Calculated properties

cryolite-type Na3YF6 in P21/c | HSE06 hybrid DFT | calculated min. direct gap: 8.89 eV
UFeSi2 in P21/m, No. 11 | r2SCAN meta-GGA | net spin moment: 0.0 μ_B/atom
CaBe2(BO3)2 in P-1 | r2SCAN meta-GGA | volume: 9 Å^3/atom
TiNb in P21/m, No. 11 | r2SCAN meta-GGA | crystallographic density Dx: 6.65 g/cc | energy relative to the most stable decomposition products: 24 meV per atom | cohesion energy: 5.53 eV per atom | electronic DOS g(EF): 1.24 per eV per atom
YBiThO6 in P1 | r2SCAN meta-GGA | crystallographic density Dx: 8.54 g/cc | cohesion energy: 6.01 eV per atom
Ba3Ir4Hg4 in I-43m | r2SCAN meta-GGA | volume: 26 Å^3/atom
Zr3MnN in Cmcm, No. 63 | r2SCAN+rVV10 | volume: 17 Å^3/atom
Hf4Ta2O13 in C2, No. 5 | HSE06 hybrid DFT | ΔEf: -3.4 eV per atom
PtUTe in Imm2, No. 44 | GGA-PBE | calculated electronic band gap: 0.0 eV
Pd2B in Pnnm, No. 58 | r2SCAN meta-GGA | net spin moment: 0.0 μ_B/atom
Tl2CuNiFeS4 in P4222, No. 93 | HSE06+D3 | net spin moment: 0.0 μ_B/atom
MnI2 in Fd-3m, No. 227 | r2SCAN+U | volume: 35 Å^3/atom